Calculated properties

Gd2S3-type yttrium oxide / PBEsol / energy per atom referenced to the Ia-3 structure: 89.53 meV per atom